DFT results

We ran r²SCAN + SOC on electrons in beta-As2Te3 (R-3m) (remark: The undoped crystal's own electrons and holes change the coefficient by 10 μV/K or more up to 10¹⁸ per cm³ at 300 K, up to 10¹⁹ at 600 K and up to 10²⁰ at 900 K, and the second set's often at heavier doping and lower temperature too. Those values hang on the gap, and on giving electrons and holes the same relaxation time. r2SCAN usually makes a gap too narrow. HSE06 gives these bands a gap of 0.38 eV) and found that its Seebeck coefficient at 900 K and a carrier concentration of 1e+18 cm⁻³ is -61 μV/K, its Seebeck coefficient at 900 K and a carrier concentration of 1e+19 cm⁻³ is -103 μV/K, its Seebeck coefficient at 900 K and a carrier concentration of 1e+20 cm⁻³ is -218 μV/K and its Seebeck coefficient at 900 K and a carrier concentration of 1e+21 cm⁻³ is -129 μV/K.
We ran r²SCAN on Ta2RuPtSn2 (I-42d, #122) and found that its maximum polar LO phonon wavenumber is 268 cm-1.
When BaMgSi (Pnma, #62) is calculated with r²SCAN, the one-dimensional rms displacement of Ba atoms at 0 K is 0.042 Å, the one-dimensional rms displacement of Mg atoms at 0 K is 0.063 Å and the one-dimensional rms displacement of Si atoms at 0 K is 0.057 Å.
We ran r²SCAN+rVV10 and r²SCAN on YInSe2 (R3m, #160) and found that its peak center of the strongest Raman line is 163 cm-1, its percentage contribution of the strongest mode to the total integrated Raman intensity is 57, its scattering efficiency per unit path length and solid angle of the strongest Raman peak is 2400 ×10⁻⁹ per cm per sr, its total Raman scattering efficiency S is 4200 ×10⁻⁹ per cm per sr and its directionally averaged high-frequency permittivity is 8.82.
We ran r²SCAN+rVV10 on KAuSe (Cmcm, #63) (remark: without LO-TO splitting) and found that its highest phonon wavenumber at q = 0 (without LO–TO splitting) is 235 cm-1.
We ran r²SCAN on chrysoberyl (beryllium aluminate) and found that its one-dimensional rms displacement of Be atoms at 298 K is 0.064 Å, its one-dimensional rms displacement of Al atoms at 298 K is 0.053 Å and its one-dimensional rms displacement of O atoms at 298 K is 0.057 Å.
When orthorhombic perovskite calcium ruthenium trioxide (at 600 K) is calculated with r²SCAN (remark: metallic, and in good metals electrons carry most of the heat; the lattice part leaves out scattering by electrons, so may be too high), the lattice thermal conductivity is 4.3 W/m-K, the lattice thermal conductivity κ_pure of isotopically pure material is 4.3 W/m-K, the lattice thermal conductivity of a polycrystal with 100 nm grains is 3.5 W/m-K, the lattice contribution to the thermal diffusivity is 1.2 mm²/s, the constant-volume volumetric heat capacity ρc_v is 3.44 MJ/(m³ K) and the heat-capacity-weighted anharmonic phonon linewidth as a percentage of frequency is 3.5.
We ran r²SCAN on BaZn2(BO3)2 (P212121, #19) and found that its shortest B–O bond length is 1.36 Å, its shortest Zn–O bond length is 1.93 Å and its shortest Ba–O bond length is 2.74 Å.
When LuNi2Al3 (P6/mmm, #191) is calculated with r²SCAN, the plasma energy ħω_p is 4.3 eV, the root mean square electron velocity on the Fermi surface is 0.54 ×10⁶ m/s, the spin-summed Fermi-level DOS is 0.38 per eV per atom, the electron-phonon coupling strength is 0.24, the λ_tr is 0.24 and the energy below which phonons contribute 50% of the transport coupling constant λ_tr is 20 meV.
We ran HSE06 on BaCa2Te3 (P-3m1, #164) and found that its ε_inf is 5.69, its refraction index is 2.39, its Δn is 0.020, its reflectance R (hν < E_g) is 0.167 and its electronic polarizability volume is 31.0 Å³ per formula unit.
We ran r²SCAN + SOC on free holes in Hg3S2F2 (I213, #199) and found that its maximum power factor divided by relaxation time at room temperature is 15 ×10¹⁰ W/(m K² s), its maximum power factor divided by relaxation time at 600 K is 17 ×10¹⁰ W/(m K² s) and its maximum power factor divided by relaxation time at 900 K is 17 ×10¹⁰ W/(m K² s).
We ran r²SCAN on Sr2CrN3 (P-1) and found that its rms displacement u_rms of Sr along [100] at T = 298 K is 0.096 Å, its u_rms(Sr) along b at 298 K is 0.080 Å, its 298 K rms displacement ⟨u_c²⟩^(1/2) of strontium atoms is 0.081 Å, its rms displacement u_rms of Cr along [100] at T = 298 K is 0.068 Å, its u_rms(Cr) along b at 298 K is 0.064 Å and its 298 K rms displacement ⟨u_c²⟩^(1/2) of chromium atoms is 0.063 Å.
When Ca3Se2S (P-3m1, #164) (at 600 K) is calculated with r²SCAN+rVV10, the cutoff frequency for 50% of the phonon heat transport in 100 nm grains is 92 cm-1 and the cutoff frequency for 90% of the phonon heat transport in 100 nm grains is 165 cm-1.
We ran r²SCAN+rVV10 on Cd4Se3S (Pmn21) and found that its spontaneous polarization is 49.9 μC/cm², its upper-bound estimate of the polarization reversal barrier E_b is 84.1 meV atom⁻¹, its upper bound on the polar well depth is 84.1 meV atom⁻¹, its upper limit of the intrinsic coercive field is 23.6 MV/cm and its E_nonpolar − E_polar is 84.1 meV atom⁻¹.
When Sc3AsTe3 (P21/m, #11) is calculated with r²SCAN+rVV10, the shortest Sc–As bond length is 2.75 Å and the shortest Sc–Te bond length is 2.78 Å.
We ran r²SCAN on 6H-SiC (P63mc) and found that its Frohlich mass (hole) is 1.2 m_0 and its m_e* (Fröhlich model) is 0.76 m_0.